DFT results

1. Ba2H3I (P-3m1), (11-20) surface, 4.4 Å film: HSE valence band maximum below the vacuum level 5.07 eV
2. V (Im-3m), Ge substituting for V, 1 in 32: SevenNet-0 (machine-learned potential) substitution energy E_sub -0.82 eV
3. rhombohedral MgBa2N6Ge6O6 (No. 148): HSE unit-cell edge length a 8.202 Å, unit cell dimension c 16.55 Å, crystallographic density D_x 4.726 g/cc, mean nearest-neighbour (NN) spacing 1.857 Å, mean bond length at the Ba site for 6-fold coordination 2.848 Å
4. Ga2Al3BAs6 (Cm): r²SCAN unit-cell edge length a 20.31 Å, lattice constant b 3.905 Å, unit cell dimension c 6.804 Å